Calculated properties

Compound  Symmetry  Theory  Calculated electronic band gap [eV]
LiLaMg11  C2/m  r2SCAN  0.0
Hf2Ga2Al  Fdd2  r2SCAN  0.0
Y2SnTe  I41/amd  HSE06  0.0
cubic Rb2KGaF6  -  HSE06  8.5
Co2ScSnO6  R3  HSE06  3.8
Y2NiRhO6  C2/m  HSE06  1.5
Zn2CrN3  Cmc21  HSE06  1.2
C34H44  P-1  HSE06  2.1
RbMgInP2  C2/m  HSE06  1.8
Li4Ge  P213  HSE06  0.4
AuAsS4  P-1  HSE06  1.9
SrZrSi2O7  P21/c  HSE06  6.7
Sc4Pt2Zn5  P2/m  r2SCAN  0.0
K2Mg3O4  C2/c  HSE06  4.6
Ra3Os2O9  R-3m  r2SCAN  0.1
SrCaGe  Pnma  r2SCAN  0.7